{"formula": "Ru₃Ge", "sg": "Fm3̄m", "xc": "DFT (PBEsol)", "atomic volume [Å^3/atom]": 13.7}